DFT results

Crystal  Case  Method  Remark  C_Q (e²qQ/h) of ¹⁷O [MHz]
low-density a-InGaZnO4 (ρ = 5.24 g/cm³)  O atom (bonded to 2 In, 1 Ga and 1 Zn; to 2 In and 1 Ga without the defect; 3.64 Å from the defect) at an O vacancy holding two H (charge +2; as one H on metal and a hydroxyl; the missing O was bonded to 2 Ga and 2 Zn; nearest metals Ga at 1.8 Å, Ga at 1.9 Å, Zn at 2.6 Å, Zn at 3.4 Å and Zn at 3.6 Å)  LAK on r2SCAN geometries  such values missed their lab check; a learned potential made the glass; includes a lasting rearrangement of the glass  -3.41